Simulation summary

Calculations on an In atom (bonded to 5 O at 2.08 to 2.31 Å) in InGaZnO4 (amorphous, low density, 4.75 g/cm³) (defect-free, quenched sample 1) with r²SCAN (remark: such values missed their lab check, which had only other elements; a learned potential made the glass) yield a ¹¹⁵In C_Q of -182 MHz and an asymmetry parameter of the nuclear quadrupole interaction of 0.13.